reconstructed clean β-Ga2O3(010) surface after replacement of 0.7 O atoms per nm² with 2 Br each, 1.37 nm² cell; r2SCAN+rVV10 (remark: a rebuilt layer, which a real surface needn't reach); shift of the vacuum level from the unmodified surface (against the potential deep in the slab) -0.85 eV
gaseous TiF(NH2), name: amidofluorotitanium; binary-encounter-Bethe (BEB) theory on Hartree-Fock orbitals with an ωB97M-V threshold (remark: not checked against measurements; Hartree-Fock's electronic state may differ from DFT's); total electron-impact ionization cross section at 50 eV 6.47 Å²; total electron-impact ionization cross section at 70 eV 7.04 Å²; total electron-impact ionization cross section at 100 eV 7.10 Å²; total electron-impact ionization cross section at 200 eV 6.02 Å²; total electron-impact ionization cross section at 500 eV 3.75 Å²; total electron-impact ionization cross section at 1000 eV 2.33 Å²
the reaction CHC* + O* → C2* + OH* on Ir(211); RPBE//rev-vdW-DF2 (remark: not checked against measurements); reaction energy (each species adsorbed separately) 0.54 eV
(1-102) face of alpha-phase Al2O3, hydroxylated to 4.1 terminally bound and 4.1 bridge-bonded OH per nm², surface O atom (bonded to 4 Al; 2.3 Å below the surface's top heavy atom; one of 10 alike); PBEsol ΔSCF on r2SCAN+rVV10 geometries; core-level O 1s binding energy (from the vacuum level, calibrated to one measured line) 535.93 eV; core-level O 1s binding-energy shift (relative to the substrate's own line) 0.07 eV
wurtzite Al0.75Sc0.25N with Si on 6.25% of the cation sites and compensating vacancies on 2.08% of the cation sites, stress-free, one quasi-random Al32Sc12Si3N48 cell, single domain; DFT (PBEsol) (remark: not checked against measurements); elastic constant C11 304 GPa; elastic constant C12 141 GPa; elastic constant C13 117 GPa; elastic constant C33 216 GPa; elastic constant C44 93 GPa
bare Co(0001), O atom (bonded to C, and to Co of the surface) of intact adsorbed HCOOH, coverage 1.19 per nm²; RPBE ΔSCF on r2SCAN+rVV10 geometries; core-level O 1s binding energy (from the Fermi level, calibrated to one measured line) 532.09 eV
β-N4Si3, mercury-for-silicon substitution, net spin 1 μB at charge -3 and 0 μB at charge -4; HISS (remark: it has rearranged away from the named sites; one charge is never the lowest (negative U); an unsure charge correction; such values missed their lab check); emission width at 0 K (hole capture at charge -4) 0.47 eV
F-43m InAs host with bismuth incorporated at 3.12% of the arsenic lattice positions (5.6×10²⁰ cm⁻³), periodic array of neutral dopants, at the undoped r2SCAN+rVV10 lattice, no spin-orbit coupling; LAK on r2SCAN geometries (remark: not checked against measurements); shift of the valence band edge on doping (aligned at the host's cores) 0.078 eV; spectral weight kept by the valence band edge 94 %; share of the valence band edge on Bi 7.6 %; shift of the conduction band edge on doping (aligned at the host's cores) 0.016 eV; spectral weight kept by the conduction band edge 99 %; share of the conduction band edge on Bi 1.2 %
CH3CCHC(CH3)O on the Si-terminated (111) surface of CoSi2; r2SCAN+rVV10//rev-vdW-DF2 (remark: the same calculation in rev-vdW-DF2 missed its lab check); formation energy (against CH4(g), H2O(g) and H2(g)) 4.82 eV
wurtzite AlN with B on 4.17% of the cation sites, (0001) film at 0% biaxial strain, one quasi-random Al46B2N48 cell, single domain; r2SCAN+rVV10 (remark: not checked against measurements); elastic constant C11 415 GPa; elastic constant C12 142 GPa; elastic constant C13 110 GPa; elastic constant C33 392 GPa; elastic constant C44 125 GPa
Sm-doped polar orthorhombic ZrO2 (Pca2₁) with Sm on 6.25% of cation sites and charge-compensating vacancies on 1.56% of O sites, stress-free, one quasi-random Zr30Sm2O63 cell, uniform polarization reversal with oxygen crossing the cation planes, through Pbcm; DFT (PBEsol) (remark: not checked against measurements); switching barrier 130.3 meV per formula unit; energy of the reversed state relative to the start, with the dopants left in place 3.3 meV per formula unit; spontaneous polarization (half the charge switched along c) 66.2 μC/cm²
alpha-quartz O2Si in P3221, gallium-for-silicon substitution next to a phosphorus-for-silicon substitution, charge -1, spin 1/2, about C1 symmetry, nucleus: Si with 4 O at 1.61 to 1.62 Å, 3.03 Å from the atom with the most spin; r2SCAN on HSE06 geometries (remark: this charge is never the stable one); net spin on the atom (in its Voronoi cell) 0.004 electrons
aqueous cleavage of the Zn-O bond of Zn(OH)(H2O)2-OIn(OH)2(H2O) (a cluster model of an oxide of In, Ga, Zn or Sn, such as IGZO or ITO) by water, 3 further explicit waters, in pure water, hydrolysis; ωB97M-V/C-PCM//B3LYP-D4 (remark: this method missed its lab check; the change with temperature is unreliable; the metal has fewer neighbors than in many solids, so may react far more easily than its film; the metal may hold too few waters; ωB97M-V's barriers on metals are below measured ones; forms with a further bridge, which can be much lower, were left out); log10 of the Eyring rate per bond in s⁻¹ (80 °C, in pure water) 6.1; log10 of the Eyring rate per bond in s⁻¹ (160 °C, in pure water) 6.3
NTa2 in P-31m, gold diffusing by the vacancy mechanism, on Ta's site, paired with a vacancy of Ta; RPBE on r2SCAN geometries (remark: not checked against measurements); solute-vacancy binding energy (positive if they attract) 0.73 eV
GaInO4Zn in R3m, rhenium-for-zinc substitution; DD-RSH-CAM (remark: this charge state isn't settled); distance from the Re atom to its nearest neighbour, O (charge +5) 1.71 Å; displacement of the Re atom from the lattice site (charge +5) 0.03 Å; distance from the Re atom to its nearest neighbour, O (charge +4) 1.74 Å; displacement of the Re atom from the lattice site (charge +4) 0.07 Å; distance from the Re atom to its nearest neighbour, O (charge +3) 1.83 Å; displacement of the Re atom from the lattice site (charge +3) 0.14 Å
HBr/wz-ZnO(10-10) adsorption system (3.0 molecules nm⁻², initially bare surface), removal of one surface atom as H2O(g), 1.34 nm² cell; RPBE//r2SCAN+rVV10 (remark: not checked against measurements; an upper bound); removal energy (at the easiest site found, with any ligands taken from the surface) 2.20 eV
(40-41) boundary between twin-related grains of WC in the WC crystal structure; r2SCAN meta-GGA (remark: a lower structure may exist); shortest C-C distance 1.43 Å; shortest C-W distance 2.03 Å; shortest W-W distance 2.54 Å
reaction IrO2F(g) → IrO2(g) + F(g); r2SCAN-D4//ωB97X-D3(BJ) (remark: not checked against measurements); bond dissociation energy at 0 K 4.43 eV
SiBr4/TiN(100) adsorption system with a bare substrate, coverage 0.86 per nm², intact; r2SCAN+rVV10 (remark: partly dissociated, with a bond stretched by over 18%; at best metastable, as a reacted form is lower in r2SCAN+rVV10); deformation energy of the surface 1.47 eV; deformation energy of the adsorbate 5.29 eV; interaction energy of the deformed adsorbate and surface -9.44 eV; nonlocal dispersion term of the adsorption energy -0.75 eV; zero-point energy change on adsorption -0.02 eV; highest harmonic wavenumber of the adsorbate 449 cm-1
NTa in P-6m2, fluorine trapped by the tantalum vacancy, F next to 2 Ta and 4 N, including the vacancy's formation, F taken from HF with release of H2, removed Ta referred to the pure element; r2SCAN meta-GGA (remark: not checked against measurements); solution energy (without zero-point energy) 3.91 eV; solution energy (with zero-point energy) 3.89 eV
otherwise H-saturated Ge(110), reaction BH3(g) → BH2* + H* (dissociative adsorption) at two bonded surface atoms (bare Ge and bare Ge), 1.36 nm² cell; r2SCAN+rVV10 (remark: not checked against measurements); adsorption energy before reaction (negative if bound) -1.20 eV; reaction energy (from the separated reactants to the product) -1.42 eV
gaseous FeMe2, name: dimethyliron; ωB97X-D3(BJ); zero-point energy 1.858 eV
the gas-phase dissociation Si(nPr)⁺ → Si⁺ + nPr; ωB97M-V//ωB97X-D3(BJ) (remark: not checked against measurements); dissociation energy at 0 K 4.32 eV
H3PO4 + Si(OH)2(SiH3)2 → Si(OH)2(SiH3)(OP(O)(OH)2) + SiH4 in water, undissociated molecules at 1 mol/L in pure water, no explicit solvent; DLPNO-CCSD(T)/CBS//B3LYP-D4 plus ωB97M-V/SMD solvation (remark: checked against only a few measurements); Gibbs energy of reaction at 25 °C -121.8 kJ/mol
methylated silica glass (SiCOH) with three Si atoms for every two methyl groups (simulation cell Si27C18O45H54), one Ar atom, at one cell's bottleneck, centred 1.54 Å from the nearest atom of the undisturbed glass, closest contact Ar to H 2.60 Å; r2SCAN+rVV10 (remark: the glass is a bond-switching model); length of the hop over the barrier 7.0 Å; largest net move of an atom of the glass in the hop over the barrier 0.9 Å; barrier of that single hop from its shallower side (at coarser settings) 0.41 eV; barrier of that single hop from its deeper side (at coarser settings) 0.54 eV
gas-phase reaction HfF(OH)3 → HfF(OH)2 + OH; a collision-limit estimate on CCSD(T)//PBE0-D3(BJ) (remark: not checked against measurements); log10 of an upper bound on the high-pressure rate constant in s⁻¹ (200 °C) -43.0; log10 of an upper bound on the high-pressure rate constant in s⁻¹ (300 °C) -32.5; log10 of an upper bound on the high-pressure rate constant in s⁻¹ (400 °C) -25.2
monoclinic (P21/c) ZrO2 with Si on 6.25% of the cation sites, clamped to the polar phase's (001) plane at 0% biaxial strain, in its own lowest orientation, one quasi-random Zr30Si2O64 cell; r2SCAN+rVV10; monoclinic angle 101.1 degrees; volume per cation site 35.31 Å³; mean in-plane stress (positive if tensile) 1.5 GPa
gas-phase dissociation SeHMe → SeMe + H; B2GP-PLYP-D3(BJ)//ωB97X-D3(BJ) (remark: not checked against measurements); bond dissociation energy at 0 K 3.07 eV
reaction 7/3 Al(CH3CH(CH2)CH3)3(g) + 1/3 [CuI]3(g) → CuAl2(s) + 1/3 AlI3(g) + 7 CH3C(CH2)CH3(g) + 7/2 H2(g); rev-vdW-DF2 (remark: this method missed its lab check, putting depositions too far uphill); electronic reaction energy 3.55 eV; reaction free energy with each gas at 1 bar (200 °C) -3.13 eV; reaction free energy with each gas at 1 bar (300 °C) -4.31 eV; reaction free energy with each gas at 1 bar (400 °C) -5.49 eV
4H-CSi, nitrogen-for-carbon substitution next to a vacant silicon site, 4H polytype, charge -1, spin 1, on the hexagonal site of C and the quasi-cubic site of Si, about Cs symmetry, nucleus: C with 3 Si at 1.82 to 1.83 Å, 3.31 Å from the atom with the most spin; HSE06 hybrid DFT; principal ¹³C hyperfine value (smallest in size) 46.0 MHz; principal ¹³C hyperfine value (middle in size) 46.5 MHz; principal ¹³C hyperfine value (largest in size) 109 MHz; core-polarization part of the isotropic ¹³C hyperfine coupling -23.4 MHz
oxygen vacancy with incorporated hydrogen near the interface between amorphous Al2O3 and the amorphous InGaZnO4 beneath it, 0.7 Å into the amorphous InGaZnO4 from interface 2; HSE06 hybrid DFT (remark: one site in one model; not checked against measurements); binding energy (positive if bound) relative to a free H atom (charge +1 before and after) 4.18 eV
additional O atom in a-TaC, in one cell, at the most stable site, with nearby atoms Ta 2.03, Ta 2.12, Ta 2.12, Ta 2.36 Å away; r2SCAN meta-GGA (remark: a learned potential made the glass); Bader charge of O -1.32 e; rough partial volume of O 5.8 Å³; largest displacement of a host atom (one of Ta) 0.16 Å